Calculated properties

- Rb11Na6MoBi5Cl (P31m, trigonal): HSE06 hybrid DFT calculated smallest direct band-gap energy E_g,dir 0.72 eV
- Li3Co3TaO7 (R3): HSE06 hybrid DFT calculated smallest direct band-gap energy E_g,dir 4.09 eV, volumetric mass density 6.20 g cm⁻³, E_hull (compound itself excluded from the hull) 34 meV/atom
- NaLiCa2Lu2Si2O8F4 (P21): HSE06 hybrid DFT calculated smallest direct band-gap energy E_g,dir 6.78 eV
- AgAsS2 (P-1, triclinic): GGA-PBEsol calculated smallest direct band-gap energy E_g,dir 0.99 eV [expt.: AgAsS2 (phase not stated): smallest direct gap = 2.14 eV (293 K, photoconductivity spectral maximum)]